Computed values

With rev-vdW-DF2, we obtain for ordered PbS0.5Se0.25Te0.25 in Pm, monoclinic a hole mass (harmonic mean over directions) of 0.212 m_e. With WC, we obtain for AlGa2N3 in P-3m1, trigonal (8 GPa) (remark: doubtful) a hole mass (harmonic mean over directions) of 0.742 m_e. With GGA-PBEsol, we obtain for ordered In0.25Ga0.25Al0.5N in Pm, monoclinic a hole mass (harmonic mean over directions) of 0.540 m_e. With GGA-PBEsol, we obtain for ordered Ge0.5Sn0.5O2 in P312, trigonal a hole mass (harmonic mean over directions) of 3.251 m_e. With GGA-PBEsol, we obtain for PbSnSi2O8 in Pm, monoclinic (in the SnGeSi2O8 lattice) a hole mass (harmonic mean over directions) of 2.181 m_e. With BLYP, we obtain for BiRbO2 in R-3m, rhombohedral a hole mass (harmonic mean over directions) of 1.849 m_e. With PW91, we obtain for Ga2O3 in P3121, trigonal a hole mass (harmonic mean over directions) of 3.156 m_e. Calculations on ordered Ge0.25Si0.75O2 in C2, monoclinic (+2.4% isotropic strain within the (001) plane) with SCAN yield a hole mass (harmonic mean over directions) of 2.407 m_e. With GGA-PBE, we obtain for Cd2CaP2 in P-3m1, trigonal a hole mass (harmonic mean over directions) of 0.187 m_e. With DFT-LDA, we obtain for ordered Sn0.5Si0.5O2 in P2, monoclinic (remark: doubtful) a hole mass (harmonic mean over directions) of 4.559 m_e. With PBE+D3, we obtain for Sn3SiC4 in P-43m a hole mass (harmonic mean over directions) of 0.514 m_e. With GLLB-SC, we obtain for cubic TiBaO3 in Pm-3m, cubic (uniaxial [110] strain of -0.5%) (remark: doubtful) a hole mass (harmonic mean over directions) of 1.389 m_e.